Crystal, Symmetry, Case, Theory, Calculated band gap [eV], measured
orthorhombic CoRh2W(010) slab, Ama2, 9.2-Å-thick slab, BEEF-vdW, 0.00, -
LaTaSi3, P63/mmc, "(11-20) surface, 6.2 Å film", r2SCAN+SOC, 0.00, -
monoclinic W2Ta(001) slab, C2/m, 18.2-Å-thick slab, DFT (PBEsol), 0.00, -
monoclinic SnFBr, P21/m, "isolated sheet, number of layers: 3", HSEsol, 4.11, -
monoclinic In2MgS2Te2, C2, -, mBEEF, 1.67, -
Sn, P63/mmc, "(0001) surface, 15.1 Å film, hydrogen-capped", r2SCAN meta-GGA, 0.16, bulk Sn (α (gray tin)): band gap 0.0 eV
monoclinic MgK2GeS4(100) slab, C2, 3.5-Å-thick slab, WC, 2.31, -
rhombohedral TiZrHfS3Se3, R3, -, MS2, 0.50, -